Σ5 (210)[001] symmetric tilt coincidence-site-lattice boundary in CsCl-type NiAl with Ti occupying the Al site, Al substitutional site, 3.5 Å off the boundary plane, 1 solute/0.73 nm² | r2SCAN meta-GGA (remark: not checked against measurements) | segregation energy from substitutional solution in the NiAl bulk (negative when the solute is bound): 0.05 eV